orthorhombic CdBe<sub>2</sub>Se<sub>3</sub> in No. 43; a search for surface states (r²SCAN) (remark: may differ on a face or cut of like energy); surface band gap (semilocal DFT): 2.81 eV
orthorhombic Y<sub>3</sub>AlO<sub>6</sub> in No. 36; a search for surface states (r²SCAN); surface band gap (semilocal DFT): 4.03 eV
monoclinic ThB<sub>4</sub>O<sub>8</sub> in No. 15; a search for surface states (r²SCAN) (remark: may differ on a face or cut of like energy); surface band gap (semilocal DFT): 4.64 eV
orthorhombic BaCdSiSe<sub>4</sub> in No. 40; a search for surface states (r²SCAN); surface band gap (semilocal DFT): 2.50 eV
tetragonal PtGaO<sub>4</sub> in No. 109; a search for surface states (r²SCAN, from the crystal's gap and with no slab) (remark: with no slab calculated); surface band gap (semilocal DFT): 0.00 eV
wurtz-stannite Cu<sub>2</sub>CdSiS<sub>4</sub>; a search for surface states (r²SCAN); surface band gap (semilocal DFT): 1.41 eV
tetragonal Zn<sub>2</sub>SnGeP<sub>4</sub> in No. 82; a search for surface states (r²SCAN) (remark: may differ on a face or cut of like energy); surface band gap (semilocal DFT): 0.75 eV
tetragonal MgHg<sub>2</sub>CdSe<sub>4</sub> in No. 121; a search for surface states (r²SCAN+rVV10); surface band gap (semilocal DFT): 0.64 eV
AgCu3In4Te8 in P1; a search for surface states (r²SCAN+rVV10) (remark: may differ on a face or cut of like energy; a narrow gap among heavy atoms, without spin-orbit coupling); surface band gap (semilocal DFT): 0.46 eV
SrGe2O5 in Cmce; a search for surface states (r²SCAN); surface band gap (semilocal DFT): 3.01 eV
CdZn2Te2S in Cmc21; a search for surface states (r²SCAN+rVV10) (remark: may differ on a face or cut of like energy); surface band gap (semilocal DFT): 1.72 eV
wurtzite-stannite Cu2CdGeS4 in Pmn21; a search for surface states (r²SCAN); surface band gap (semilocal DFT): 0.82 eV
tetragonal Pb<sub>5</sub>Te<sub>4</sub>Se in No. 139; a search for surface states (r²SCAN+rVV10) (remark: may differ on a face or cut of like energy); surface band gap (semilocal DFT): 0.71 eV
tetragonal BaCu<sub>2</sub>O<sub>2</sub> in No. 141; a search for surface states (r²SCAN+rVV10); surface band gap (semilocal DFT): 1.33 eV
hexagonal InGaO3 in P63/mmc; a search for surface states (r²SCAN); surface band gap (semilocal DFT): 1.50 eV
In5As3Se3 in Pmm2; a search for surface states (r²SCAN) (remark: a learned potential puts a cut that couldn't be used 0.10 J/m² lower); surface band gap (semilocal DFT): 0.41 eV
hexagonal BaTiO<sub>3</sub>; a search for surface states (r²SCAN) (remark: may differ on a face or cut of like energy; the crystal distorts in a learned potential); surface band gap (semilocal DFT): 1.94 eV
tetragonal Al<sub>2</sub>GeTe in No. 122; a search for surface states (r²SCAN+rVV10) (remark: may differ on a face or cut of like energy); surface band gap (semilocal DFT): 0.84 eV
PrLuSe3 in Cmcm; a search for surface states (r²SCAN+rVV10) (remark: may differ on a face or cut of like energy; 4f levels left out); surface band gap (semilocal DFT): 0.69 eV